Q: What does HSE06 ΔSCF on r2SCAN geometries give for the copper-silicon pair (Cu_Ga–Si_Ga) in GaAs (charge -1, atom: Cu with 4 As at 2.35 to 2.37 Å, part of the defect) (remark: such values missed their lab check, which had only other elements; one k-point can split like atoms by about 0.3 eV)?
A: The Cu 2p core-level binding energy shift relative to substitutional Cu on the Ga site in charge state -2 is 0.30 eV.

Q: What does HSE06 ΔSCF on r2SCAN geometries give for the chlorine-sodium pair (Cl_O–Na_Cu) in cuprite Cu2O (charge +1, atom: Cu with 2 O at 1.98 to 1.99 Å and 4 Cu at 2.38 to 2.58 Å, 2.6 Å from the defect) (remark: such values missed their lab check, which had only other elements)?
A: The Cu 2p core-level shift (CLS) referenced to the ideal bulk crystal is 0.33 eV.